Calculated properties

When thermally activated ALD of MoSi$_{2}$ on the silicon-terminated (10-11) plane of its hexagonal form, dosing MoBr$_{4}$ and then SiH$_{4}$ (doses: 10 Pa for 2 s then 100 Pa for 10 s, with 5 s purges) is calculated with a mean-field microkinetic model on optB88-vdW//rev-vdW-DF2 (worse than guessing on published processes) (remark: this model missed its lab check; growth from the precursor alone may be false; some by-products' volatility is assumed; saturation is unsure, as dense layers rebuild the surface; self-limited growth; the amount may depend on the film's assumed reach), the net Mo GPC at 200 °C is 6.3 atoms/nm², the net Si GPC at 200 °C is 12 atoms/nm², the net Mo GPC at 300 °C is 15 atoms/nm², the net Si GPC at 300 °C is 30 atoms/nm², the net Mo GPC at 400 °C is 17 atoms/nm² and the net Si GPC at 400 °C is 33 atoms/nm².
We ran a mean-field microkinetic model on optB88-vdW//rev-vdW-DF2 (worse than guessing on published processes) on thermal ALD of Mo on Mo(321) from MoO2(acac)2, then O2, then H2 (doses: 10 Pa for 2 s then 100 Pa for 10 s then 100 Pa for 10 s, with 5 s purges, acac: acetylacetonate) (remark: this model missed its lab check; every site acts as a step edge in the model; the precursor already loosens a ligand as it lands; the model has no sink for the precursor's carbon, so any that stays limits growth; saturation is unsure, as dense layers rebuild the surface; no growth of Mo, with solid MoO2 favoured; that may be false, as this functional puts deposition too far uphill) and found that its net Mo GPC at 100 °C is 0.00 atoms/nm², its net Mo GPC at 200 °C is 0.00 atoms/nm², its net Mo GPC at 300 °C is 0.00 atoms/nm² and its net Mo GPC at 400 °C is 0.00 atoms/nm².